Computed values

At the r2SCAN+rVV10 level, InSbTe2 [R3m] shows a magnetization M of 0.00 μB per atom.

At the r²SCAN level, Co₂Zr₄N [Fd3̄m] shows a magnetization M of 0.00 μB per atom.

At the r2SCAN+rVV10 level, Be₂ZnS₃ [Cc] shows a magnetization M of 0.00 μB per atom.

According to r²SCAN, Ga₃Hf₃C₅ [P6₃/mmc] has a magnetization M of 0.00 μB per atom.

According to r2SCAN+U, RhCo₅Ca₂₄O₃₆ [P3̄] (remark: the magnetic order is undecided) has a magnetization M of 0.00 μB per atom.

According to r2SCANh, TiSr₃O₅ [P4/ncc] has a magnetization M of 0.00 μB per atom.

At the r²SCAN level, Cu2ZnIn2S5 [C2221] shows a magnetization M of 0.00 μB per atom.

According to r2SCAN+rVV10, BiP₅ [P1̄] has a magnetization M of 0.00 μB per atom.

According to r²SCAN, Ga2HfO5 [Cmcm] has a magnetization M of 0.00 μB per atom.

At the r²SCAN level, Au₃NaCs₃ [C2/m] shows a magnetization M of 0.00 μB per atom.

According to r²SCAN, AgC3O5N5 [P21/c] has a magnetization M of 0.00 μB per atom.

At the r²SCAN level, Al₈FeHo₂ [P4/mmm] (remark: 4f moments left out) shows a magnetization M of 0.00 μB per atom.

At the r²SCAN level, Pd₅Mn [P6̄2m] shows a magnetization M of 0.93 μB per atom.

According to r2SCAN+D4, Sb₃Se₄ [C2/m] has a magnetization M of 0.00 μB per atom.

At the r2SCAN+rVV10 level, Ba₃Si₂As₄ [C2/c] shows a magnetization M of 0.00 μB per atom.

At the r²SCAN level, In₃Zr₃Hf₂ [Immm] shows a magnetization M of 0.00 μB per atom.

According to r2SCAN+rVV10, Sn₂Mg₂AsP₃ [C2] has a magnetization M of 0.00 μB per atom.

According to r2SCAN+rVV10, K2HfSe3 [Cmc21] has a magnetization M of 0.00 μB per atom.

According to r²SCAN, Ga₂PtCa [Cmcm] has a magnetization M of 0.00 μB per atom.

At the revTPSS level, NbZr₃C₄ [R3̄m] shows a magnetization M of 0.00 μB per atom.

At the r²SCAN level, SiBr₃F [Pnma] shows a magnetization M of 0.00 μB per atom.

According to HSE06+D3, ZnMg₂Se₂S [Cmc2₁] has a magnetization M of 0.00 μB per atom.

According to HSE, spinel Rh₂MnO₄ has a magnetization M of 0.00 μB per atom.

According to r²SCAN, Cd₃MgO₄ [P4̄3m] has a magnetization M of 0.00 μB per atom.

At the r2SCANh level, Sr₂₄Ge₇SiO₄₀ [Imm2] shows a magnetization M of 0.00 μB per atom.

At the r²SCAN level, InEu₃N [Pm3̄m] shows a magnetization M of 4.26 μB per atom.

At the r²SCAN level, RhScSi [Pnma] shows a magnetization M of 0.00 μB per atom.

According to r²SCAN, Al₆CuRu₅ [Immm] has a magnetization M of 0.00 μB per atom.

According to r²SCAN, Ga₁₁ZnTi₄ [P4mm] has a magnetization M of 0.00 μB per atom.

At the r²SCAN level, Co₄Fe [I4/m] shows a magnetization M of 2.10 μB per atom. Measurements on Fe0.2Co0.8 (alloy) find a saturation moment per atom of 1.95 μB.

At the r2SCAN+rVV10 level, β-bismuth tantalate shows a magnetization M of 0.00 μB per atom.

According to r²SCAN, cubic hafnium(IV) nitride has a magnetization M of 0.00 μB per atom.